formula & symmetry & functional & cohesive energy with SOC [eV/atom] \\
\hline
Y₃IrO₆ & R-3, rhombohedral & r²SCAN & 6.62 \\
Rb₃NaW₂O₈ & P-3m1, trigonal & r²SCAN & 5.30 \\
Sc4Hf3O12 & P-1 & r²SCAN & 7.40 \\
Ta₃O₆N & Cm, monoclinic & r²SCAN & 7.24 \\
yttrium heptatantalate & P-6c2, hexagonal & r²SCAN & 7.29 \\
pyrite-type platinum diphosphide & - & r²SCAN & 4.77 \\
lanthanum orthotantalate & P2/c, monoclinic & r²SCAN & 7.30 \\
Ta(NH3)3F5 & P21/c & r²SCAN+rVV10 & 4.17 \\
Cu₄HfS₄ & I-42m, tetragonal & r²SCAN & 4.40 \\